[rev-vdW-DF2//r²SCAN+rVV10] (100) ScF3 at the fivefold site, ligand transfer F* + HI → I* + HF, which hands I to a top Sc atom (originally bonded to 5 F), 1.62 nm² cell (remark: r2SCAN+rVV10 missed its lab check on barriers; a barrierless path may exist; a higher saddle may lie on the way; the saddle covers only a later part of the step; the saddle may be that of another motion): activation barrier (from the start of the path) = 0.69 eV, transition-state energy (relative to the separated reactants) = 0.01 eV
[r2SCAN] an extra Li atom in amorphous Cu50Ta50, relaxed from the largest voids, mean over sites (remark: a learned potential made the glass): Bader charge of Li (at the easiest hop's saddle) = 0.81 e, Bader volume of Li (at the easiest hop's saddle) = 2.7 Å³, magnetic moment of Li (at the easiest hop's saddle) = 0 μB, distance from Li to its nearest atom (at the easiest hop's saddle) = 2.12 Å
[rev-vdW-DF2] Hf(CH3O)* + H* → Hf* + CH3OH* on Si-terminated HfSi(210) (axes b < c < a) (remark: this method missed its lab check; the saddle is only one stage's, and another may be higher; the barrier may be too low, as DFT didn't follow the whole path; DFT didn't follow the whole path): activation barrier from the separately adsorbed reactants = 2.35 eV
[PBEsol] alpha-cristobalite SiO2 (101) surface carrying 4.9 × 10¹⁴ single silanols/cm², band of the O-H stretch of weakly hydrogen-bonded OH bonded to Si (the higher in wavenumber of 2 such; one mode per cell) at the reacting site before the step O-HfI3* + H → O-HfI2* + HI (earlier: HfI4 binds at O-H and loses I as HI), 1.6 nm² cell (remark: not checked against measurements): infrared intensity (per cell, field normal to the surface) = 250 km/mol